First-principles data

DFT (PBE) predicts that WPt (Cmmm) (on the lattice of WAg) has a mean distance to the nearest neighbour of 2.704 Å and a mean distance from the Pt site to its 14 nearest neighbours of 2.993 Å.

DFT (PBEsol) gives 8H-SiC (P63mc) (+2% biaxial strain in the (0001) plane, other dimensions held) a mean distance to the nearest neighbour of 1.900 Å, a shortest distance from Si to its first shell of neighbours of 1.898 Å and a longest distance from Si to its first shell of neighbours of 1.919 Å.

PBE+D3(BJ) predicts that Hf₂S₃Se (P3m1, No. 156) (+2.25% [0001]/[112̄0] shear strain) has a mean distance to the nearest neighbour of 2.562 Å, a shortest distance from Hf to its first shell of neighbours of 2.532 Å and a longest distance from Hf to its first shell of neighbours of 2.669 Å.

DFT (r2SCAN) predicts that GeSc₂Se₂Te₂ (I4̄m2, No. 119) ([100] axis strained by +2.25%, remaining dimensions unchanged) has a mean distance to the nearest neighbour of 2.796 Å, a shortest distance from Se to its first shell of neighbours of 2.735 Å and a longest distance from Se to its first shell of neighbours of 2.904 Å.

DFT (PBEsol) predicts that Mg2Sn (P63/mmc) (on the lattice of Ti2Sn) has a mean distance to the nearest neighbour of 2.734 Å and a mean distance from the Mg site to its first shell of neighbours of 2.964 Å.

DFT (PBEsol) predicts that WGeSi (I4mm, No. 107) (-3% biaxial strain parallel to (001), zero out-of-plane strain) has a mean distance to the nearest neighbour of 2.584 Å, a shortest distance from W to its first shell of neighbours of 2.570 Å and a longest distance from W to its first shell of neighbours of 2.724 Å.

DFT (r2SCAN) gives AlB₃As₄ (P4̄3m, No. 215) (using the AlB₃P₄ cell parameters) a mean distance to the nearest neighbour of 2.061 Å and a mean distance from the As site to its 4 nearest neighbours of 2.084 Å.

rev-vdW-DF2 gives MoWSe₂Te₂ (Pm, No. 6) ([100] axis strained by +2%, remaining dimensions unchanged) a mean distance to the nearest neighbour of 2.650 Å, a shortest distance from Se to its first shell of neighbours of 2.539 Å and a longest distance from Se to its first shell of neighbours of 2.709 Å.